Cu at the Σ5 (210)[001] symmetric tilt grain boundary in bcc W, areal solute density 1.11 atoms/nm²
functional: DFT (PBEsol)
remark: the same calculation in r2SCAN missed its lab check
segregation energy from its most stable site in bulk W (negative if bound) (most stable site): -1.57 eV